First-principles data

LuGaO3 (R3c)
functional: DFT (PBE)
remark: doubtful: it includes the strain energy of another functional's geometry
formation energy: -2.57 eV/atom

SSeW (R3m, No. 160), two-dimensional structure, 1 ML
functional: DFT (LDA)
cleavage energy: 0.22 J/m2

CsCl-type CuY, (110) surface, slab thickness = 7.3 Å
functional: DFT (PBEsol)
work function: 3.26 eV

FeN₂Ta (P-6m2, No. 187)
functional: DFT (PBE)
lattice constant a: 2.942 Å
lattice constant c: 5.488 Å
density: 10.69 g/cm³
mean distance to the nearest neighbour: 2.173 Å
shortest distance between two atoms: 2.162 Å

ordered Hf₀.₅Zr₀.₂₅Ti₀.₂₅NBr (Fmm2, No. 42), two-dimensional structure, 1 ML
functional: rev-vdW-DF2
electron effective mass: 0.34 m_e

AuCoSi₄ (R-3m, No. 166), (11-20) surface, slab thickness = 7.8 Å
functional: WC
density of states within about 0.2 eV of the Fermi level: 0.419 states/eV per atom

Co₂PdSi₆ (P-3m1, No. 164), substitutional Cu on the Pd site, site fraction 1/4
functional: rev-vdW-DF2
density of states within about 0.4 eV of the Fermi level: 0.251 states/eV per atom

anatase-type SnO2 (I41/amd), (100) surface, 4.0 Å film
functional: DFT (LDA)
mean distance to the nearest neighbour: 1.994 Å
distance between the film's outermost nuclei: 2.510 Å
shortest distance between two atoms: 1.971 Å

NiAs-type CuSn, (10-10) surface, slab thickness = 3.6 Å
functional: DFT (LDA)
remark: doubtful: it includes the strain energy of another functional's geometry
surface energy: 0.86 J/m2

alpha-Cl₂Mg, two-dimensional structure, thickness of 3 layers
functional: PBE+D3(BJ)
mean distance to the nearest neighbour: 2.501 Å
height between the outermost atoms: 14.48 Å

AlInO₃ (R3c, No. 161), neutral vacant In site, 40-atom supercell
functional: hybrid DFT (HSE06)
calculated widest gap near the Fermi level: 2.071 eV
calculated gap between filled and empty levels: 1.474 eV
net spin moment of the cell: 3 μB
largest spin moment on one atom: 0.671 μB

AsIn, slab model of the (110) surface, thickness t ≈ 9 Å
functional: DFT (PBEsol)
electron affinity: 4.08 eV

AlAsGaN (R3m, No. 160)
functional: DFT (LDA)
density of states within about 0.4 eV of the Fermi level: 0.145 states/eV per atom

ordered GeS₀.₅Se₀.₅ (Pmn2₁, No. 31), biaxially strained by +2.4% in the ordered crystal's own (010) plane
functional: rev-vdW-DF2
lattice constant a: 3.878 Å
lattice constant b: 10.69 Å
lattice constant c: 4.459 Å

ordered In₀.₅Ga₀.₅S, substitutional Ge on the Ga site in a sheet, x_Ge = 25%
functional: DFT (PBEsol)
remark: doubtful
work function: 4.79 eV

BNi₂ (I4/mcm, No. 140), (101) surface, slab thickness = 8.0 Å
functional: DFT (PBEsol)
mean distance to the nearest neighbour: 2.035 Å
distance between the film's outermost nuclei: 6.745 Å
shortest distance between two atoms: 1.991 Å